NbSi in P213 by DFT-r2SCAN → electronic DOS in a window of about ±0.2 eV centered on the Fermi energy 0.450 states/eV per atom, total energy with respect to the Cmcm structure 135.7 meV atom⁻¹